| crystal | symmetry | system | functional | remark | result |
|---|---|---|---|---|---|
| CaV2O6 | C2/m | - | r2SCAN+U | - | magnetic moment per atom 0.00 μB/atom |
| FeNi2S3 | P-62m, #189 | gap: own, wavelength: 193, period: 100, width: 30, height: 150 | r2SCAN, with independent particles | - | 193 nm refractive index (RI) of the film 2.25; k (film, λ = 193 nm) 1.53 |
| Nb2SrO4 | Pbcm, #57 | - | derived from AMSET without the carriers' screening of phonons (r2SCAN's bands fitted to HSE06's, with spin-orbit coupling), and from the phonons' Boltzmann equation (r2SCAN) | - | maximum p-type thermoelectric figure of merit at 600 K (κ_L scaled from 300 K) 0.020 |
| SnZrSi2Se6 | R3, #146 | - | r2SCAN+rVV10 | - | shear modulus 17 GPa; Young's modulus 42 GPa |
| Mg6LuNaS8 | Immm, #71 | - | r2SCAN | - | largest principal value of the r2SCAN BTE lattice thermal conductivity tensor at 300 K 4.65 W/m-K |
| Sr2La3Sb3O14 | R-3m | no spin | r2SCAN | - | enthalpy of formation -2.74 eV atom⁻¹ |
| WNb2La2SrO12 | C2/c, #15 | - | r2SCAN | - | bulk modulus 100 GPa |
| PbAl2O4 | Ama2 | temperature: 300 | Boltzmann equation in PET-MAD, on a structure that the potential relaxed and DFT didn't | - | mean lattice thermal conductivity κ_L at 300 K (BTE, machine learning potential) 2.51 W/m-K; lattice thermal conductivity along the most conductive direction at 300 K from the Boltzmann transport equation with a machine-learned potential 3.26 W/m-K; min. principal κ_L (300 K, BTE, MLIP) 2.09 W/m-K; anisotropy factor κ_lat(max)/κ_lat(min) at T = 300 K from the BTE with MLIP force constants 1.56; average lattice thermal conductivity without isotope scattering at 300 K from the Boltzmann transport equation with a machine-learned interatomic potential 2.52 W/m-K; average phonon linewidth-to-frequency ratio at 300 K from the Boltzmann transport equation with a machine-learned interatomic potential 2.91 % |
| defect chalcopyrite cadmium gallium telluride(110) | - | - | r2SCAN+rVV10 | may be polar | surface formation energy 0.54 J/m2 |
| Y3SrTe4 | Pm-3m, #221 | - | r2SCAN+rVV10 | - | magnetic moment per atom 0.00 μB/atom |
| (OF2)(PF5) | P21 | - | BSE on r2SCAN | - | linear dichroism at the O 1s absorption edge 21.97 Mb; E_CBM − E_peak for the first O K-edge XANES peak (BSE) 9.0 eV |
| PdCs2C2 | P-3m1, #164 | temperature: 300 | Boltzmann equation in r2SCAN+rVV10 | - | lattice thermal conductivity (κ_xx + κ_yy + κ_zz)/3 at 300 K (r2SCAN, BTE) 5.02 W/m-K; 300 K lattice thermal conductivity (LTC) in the lowest-κ direction from r2SCAN Boltzmann transport calculations 1.24 W/m-K; ratio of κ_L in the most conductive direction to that in the least conductive at 300 K (Boltzmann transport, r²SCAN) 10.13; average phonon linewidth-to-frequency ratio at 300 K from the Boltzmann transport equation with r2SCAN 3.69 %; Wigner coherence term as a fraction of the total lattice thermal conductivity at 300 K (r2SCAN, Boltzmann transport) 3.41 % |